Simulation summary

- uncovered monoclinic ZrO₂ (1̄11), etch step *OH + *OH → *O + H2O(g) (H2O forming from OH and a neighbouring OH; once the site has reacted with 2 HBr), 1.33 nm² cell: r²SCAN+rVV10 (remark: the initial surface may have a lower form) ΔE_ZPE for the reaction to the separated products -0.10 eV
- Mo(110) (clean surface), ordered monolayer of the phosphonic acid C12H27O3P (R-PO(OH)2 → RPO3* + H2, R = dodecyl), 3.58 molecules per nm², 1 per cell: rev-vdW-DF2 total number of gauche linkages in the tails 0 per cell, mean count of surface attachment bonds 5 per molecule, mean O_ads–Mo_surf bond length 2.25 Å
- InTaSe2 (space group P-6m2): PBEsol + Boltzmann transport with electron-phonon scattering (remark: the same calculation in r2SCAN missed its lab check; the lattice has imaginary phonons at 295 K in one or more functionals; the phonons aren't converged) phonon-limited electrical resistivity along a at 295 K 66.0 micro-ohm cm, ρ_c(295 K), phonon-limited 56.6 micro-ohm cm, resistivity due to phonon scattering at T = 295 K (1/σ_avg, with σ averaged over directions) 62.5 micro-ohm cm, λ_mfp at 295 K, from ρλ/ρ_e-ph 4.08 nm
- In₂O₃(111) (bixbyite phase, hydroxylated, 3.4 μ-OH/nm²) + 2.3 adsorbed HCl/nm², 1.78 nm² cell: r²SCAN+rVV10 (remark: a rebuilt layer, which a real surface needn't reach) mean Bader charge of added Cl bonded to 2 In -0.68 e, mean Cl-In bond length for added Cl bonded to 2 In 2.703 Å
- the gas-phase reaction MoF6 → MoF5 + F: a collision-limit estimate on ωB97M-V//PBE0-D3(BJ) with Lindemann falloff (remark: not checked against measurements) upper bound on the rate constant as log10(k/s⁻¹), 300 °C, 100 Pa N₂ -12.8
- [Ge(C₃H₂O₄)(OH)₃(H₂O)]⁻ anion in water, distorted octahedral, singlet, ligand bound by 2 carboxyl O; ligand, in any protonation state: malonate: ωB97M-V/SMD//B3LYP-D4 with no outer waters ε_HOMO -10.093 eV, E(LUMO) (may correspond to a diffuse state) 0.687 eV, continuum solvation energy -293.7 kJ mol⁻¹, dipole moment relative to the centre of mass 7.10 D
- anatase TiO2 with 4 Al for Ti and 2 O vacancies in 8 formula units, lowest arrangement found, stress-free, space group P1: GGA-PBEsol (remark: not checked against measurements; the anatase cell is probably only metastable; the anatase cell is partly reconstructed) softest optical mode frequency at Γ (22 atoms per cell, LO-TO splitting not included) 78 cm⁻¹, Gamma-point frequency of the top optical branch (22-atom cell, nonanalytic term omitted) 977 cm⁻¹
- amorphous Si₃N₄ with surface densities of 4.3 NH₂ and 4.3 NH per nm², reaction N-H* + Ru(tmm)(CO)3 → N-Ru(CO)3(tmm·H)* (Ru(tmm)(CO)3 = tricarbonyl(trimethylenemethane)ruthenium) at a full inhibitor layer of CF3COOH (bound by CF3COOH + NH2* → C2O2F3* + NH3; 3.4 per nm²), 1.16 nm² cell: rev-vdW-DF2//r²SCAN+rVV10 (remark: not checked against measurements; its edge-sharing tetrahedra may be unusually reactive; one patch of a glass that a learned potential made; the slab has a lower form) adsorbed-product state energy with respect to the isolated reactants 1.00 eV
- dimerized Si(100) (2×1) fully covered by OH/H pairs, one per dimer, with the OH groups in line along one side of the row, C atom (in C5H8O2; bonded to 3 H and C; one of 2 alike) of reacted acetylacetone (enol) (inserted into a surface Si-Si bond), coverage 0.85 per nm²: HSE06 ΔSCF on r²SCAN+rVV10 geometries (remark: other products may be lower) C 1s XPS peak position on a binding-energy scale zeroed at the adsorbate-free surface's vacuum level and calibrated with one measured line 289.04 eV
- SiC (space group P6₃mc), 4H polytype, in compression along [0001], other stresses relaxed: GGA-PBEsol true compressive stress at 12% compression 67.7 GPa, true compressive stress at 14% compression 76.5 GPa, true compressive stress at 16% compression 82.5 GPa, true compressive stress at 18% compression 85.1 GPa
- 0.25 ML O(hcp)/Ru(0001)-(2×2), N atom (bonded to 2 H and C, and to Ru of the surface; donating 2 H bonds to O) of intact adsorbed tBuNH2, coverage 0.99 per nm²: RPBE ΔSCF on r²SCAN+rVV10 geometries (remark: not checked against measurements) core-level N 1s binding-energy shift (relative to N bonded to 2 H and C in gaseous tBuNH2, after adding the adsorbate-free surface's work function) -0.20 eV
- amorphous-phase InGaZnO₄, O atom (bonded to 2 Ga and 1 Zn; 2.96 Å from the defect) at an O vacancy holding one H (charge +1; as H on metal; the missing O was bonded to 1 In, 1 Ga and 2 Zn; nearest metals Ga at 1.9 Å, In at 2.3 Å, Zn at 2.6 Å, Zn at 3.1 Å and In at 3.6 Å): LAK on r²SCAN geometries (remark: such values missed their lab check; a learned potential made the glass; includes a lasting rearrangement of the glass; the sign means little, as η is near 1) C_Q (e²qQ/h) of ¹⁷O 3.88 MHz
- gaseous gallium monochloride (GaCl), Ga atom (bonded to Cl), isolated molecule: RPBE ΔSCF on r²SCAN+rVV10 geometries (remark: its lab check passed, but lacked some of these elements) Ga 2p3/2 BE shift vs. Ga with 3 C neighbors in gaseous Me3Ga 2.18 eV
- amorphous In-Zn oxide (In:Zn = 1:3), O atom (bonded to 4 Zn; 2.74 Å from the defect) at interstitial H (charge -1; as H on metal; nearest metals Zn at 1.7 Å, Zn at 1.7 Å, In at 2.6 Å, Zn at 2.8 Å and Zn at 3.0 Å): HSE06 on r²SCAN geometries (remark: such values missed their lab check; a learned potential made the glass; usually not the lowest form at this charge; includes a lasting rearrangement of the glass) C_Q (e²qQ/h) of ¹⁷O -2.34 MHz
- rock-salt TaC (space group Fm-3m), Sb on Ta's site: GGA-PBEsol (remark: not checked against measurements) elastic dipole P, with P_ij = P δ_ij (positive for expansion of the host) 11.0 eV
- gaseous GeMe3(OPh), name: trimethyl(phenoxy)germane: binary-encounter-Bethe (BEB) theory on Hartree-Fock orbitals with an ωB97M-V threshold (remark: not checked against measurements) total electron-impact ionization cross section at 70 eV 25.4 Å², total electron-impact ionization cross section at 100 eV 24.8 Å², total electron-impact ionization cross section at 200 eV 19.7 Å², total electron-impact ionization cross section at 500 eV 11.5 Å², total electron-impact ionization cross section at 1000 eV 6.98 Å²
- Mo atom dissolved interstitially in amorphous Si₄O₅N₂, charge +2, Fermi level at mid-gap, mean over cells' lowest sites: PBEsol on r²SCAN geometries (remark: not checked against measurements; a learned potential made the glass) incorporation energy with respect to bulk Mo 5.47 eV, insertion energy relative to an isolated Mo atom -1.65 eV
- gas-phase formation of AlCl₂I and SiH₂ClI from AlCl₃ and SiH₂I₂ via ligand exchange: transition-state theory with Eckart tunneling on CCSD(T)//ωB97X-D3(BJ) (remark: not checked against measurements; its basis overbinds saddles with such heavy atoms, so the barrier is probably too low) common logarithm of the high-pressure limiting rate coefficient in cm³ molecule⁻¹ s⁻¹ at 100 °C -21.0, common logarithm of the high-pressure limiting rate coefficient in cm³ molecule⁻¹ s⁻¹ at 200 °C -19.8, common logarithm of the high-pressure limiting rate coefficient in cm³ molecule⁻¹ s⁻¹ at 300 °C -18.9, common logarithm of the high-pressure limiting rate coefficient in cm³ molecule⁻¹ s⁻¹ at 400 °C -18.3
- adlayer of TaCp on Si-terminated TaSi2(10-12), 1.53 nm² cell: rev-vdW-DF2 (remark: the surface itself rearranges) work function at an adsorbate density of 2.0 nm⁻² 3.85 eV, adsorbate Bader charge, averaged over the adlayer, at 2.0 adsorbates/nm² 0.60 e, work function at an adsorbate density of 2.6 nm⁻² 3.84 eV, adsorbate Bader charge, averaged over the adlayer, at 2.6 adsorbates/nm² 0.55 e, work function at an adsorbate density of 3.3 nm⁻² 3.77 eV, adsorbate Bader charge, averaged over the adlayer, at 3.3 adsorbates/nm² 0.49 e
- hydroxylated wurtzite ZnO(0001), with 5.6 bridging OH per nm², O atom (in C2H3O2; bonded to C, and to Zn of the surface; one of 2 alike) of reacted acetic acid (split into C2H3O2 (on Zn) and H (on O)), coverage 0.92 per nm²: r²SCAN+rVV10 (remark: the slab has an unscreened polarization field; other products may be lower) bonded O–C distance 1.26 Å, length of the O-Zn bond to the substrate 2.05 Å, height above the topmost non-hydrogen atom of the adsorbate-free surface 0.8 Å
- the gas-phase dissociation GaEt2 → GaEt + C2H5: PBE0-D3(BJ)//ωB97X-D3(BJ) (remark: not checked against measurements) dissociation energy at 0 K 1.27 eV
- non-crystalline In-Ga oxide of metal composition In:Ga = 2:1, In atom (neighbours O at 2.11, 2.20, 2.22, 2.22 and 2.32 Å; H at 1.94 Å; nearest metal Ga at 3.06 Å; 1.94 Å from the defect) at an O vacancy holding one H (charge +1; as H on metal; the missing O was bonded to 3 In and 1 Ga; nearest metals In at 2.1 Å, Ga at 2.1 Å, In at 2.4 Å, In at 2.6 Å and In at 3.3 Å): LAK on r²SCAN geometries (remark: such values missed their lab check, which had only other elements; a learned potential made the glass; the sign means little, as η is near 1) C_Q(¹¹⁵In) -110 MHz, quadrupolar asymmetry 0.90
- interstitial F in amorphous In-Ga-Zn oxide (In:Ga:Zn = 2:1:1), mean over sites, Fermi level at the conduction band minimum, against ½F2: r²SCAN (remark: a learned potential made the glass; not checked against measurements) ΔE_f (charge -1) -3.02 eV
- the aqueous reaction H2SO4 + Zr(OH)3(OZr(OH)3) → Zr(OH)3(OS(O)2(OH)) + Zr(OH)4, undissociated molecules at 1 mol/L in pure water, no explicit solvent: LC-ωPBE-D3(BJ)/SMD//B3LYP-D4 (remark: checked against only a few measurements) Δ_rG(25 °C) -38.9 kJ mol⁻¹
- substitutional N on the O site in amorphous In-Ga-O (In:Ga = 1:5), at an O site originally bonded to Ga at 1.87 Å, Ga at 1.94 Å, In at 2.16 Å, Fermi level at the conduction band minimum, against ½N2 and ½O2: HSE (remark: a learned potential made the glass; not checked against measurements, and a related check on crystals missed; a single hole may be bound too weakly; one site in one model) ΔE_f (charge 0) 4.53 eV
- Ni3Al (space group Pm-3m), Cl trapped at a vacancy of Ni, Cl next to 4 Ni and 4 Al, including the vacancy's formation, Cl taken from HCl with release of H2, removed Ni referred to the pure element: r²SCAN+rVV10 on rescaled r²SCAN geometries (remark: not checked against measurements; run without spin, though r2SCAN would give the crystal moments) dissolution energy neglecting zero-point vibrations 3.08 eV, E_sol incl. r2SCAN ZPE 3.08 eV
- amorphous SiO₂ with 4.1×10¹⁴ OH/cm², reaction O-[C5H13O2Si]* + MoO2Cl2 → O-MoOCl2(O[C5H13O2Si])* at a full inhibitor layer of trimethoxy(propyl)silane (bound by Si(nPr)(OMe)3 + H* → SiC5H13O2* + CH4O; 2.8 per nm²), 1.45 nm² cell, gas at 10 Pa: transition-state theory on rev-vdW-DF2//r²SCAN+rVV10 (remark: not checked against measurements; one patch of a glass that a learned potential made; the slab has a lower form; with estimated vibrations) log10 of the rate constant from the adsorbed state in s⁻¹ at 400 °C 2.3
- elementary step HCO* + * → CH* + O* on tetragonal MoSi₂(112) with Si termination: rev-vdW-DF2 (remark: not checked against measurements; the surface itself rearranges) ΔE_rxn (species adsorbed separately) -1.39 eV
- isolated Ni adatom on one pseudomorphic Ni layer grown on Cu(111): transition-state theory on r²SCAN+rVV10 with PBEsol's prefactor (remark: not checked against measurements; the added element's arrangement is assumed) hopping rate per path in the easiest direction at 25 °C 1.6e+10 s⁻¹, hopping rate per path in the easiest direction at 100 °C 4.6e+10 s⁻¹
- h-BN (space group P6₃/mmc), C dopant on a B site, at the measured lattice, charge 0, spin 1/2, about C3v symmetry, nucleus: B with 3 N at 1.44 to 1.45 Å, 4.33 Å from the atom with the most spin, mean of 3 alike: DD-PBE0 on HSE06 geometries isotropic ¹¹B hyperfine coupling constant 0.72 MHz, A_dip(¹¹B) (A∥ = A_iso + 2A_dip) -0.38 MHz, nuclear quadrupole coupling constant of ¹¹B 3.70 MHz, N↑ − N↓ in the atom's Voronoi cell 0.007 electrons
- the reaction C2H2* → CHC* + H* on Ni/Si-terminated NiSi(111) precovered with 13.0 Si per nm², 1.16 nm² cell: harmonic transition-state theory on RPBE//rev-vdW-DF2 log10 k_fwd (s⁻¹) at 200 °C -3.1, log10 k_fwd (s⁻¹) at 300 °C -0.2, log10 k_fwd (s⁻¹) at 400 °C 1.9, lg(k_rev/s⁻¹) at 300 °C, site-normalised, unit coverages 3.5, log10 of the fraction of gas-phase collisions with the surface that lead to reaction at 300 °C -3.3
- isolated neutral Zr–Ru atom pair, lowest electronic state found, head-on collision, by centre-of-mass energy: scalar-relativistic PBE0 (remark: not checked against measurements) distance of closest approach at 1000 eV 0.670 Å, distance of closest approach at 3000 eV 0.4751 Å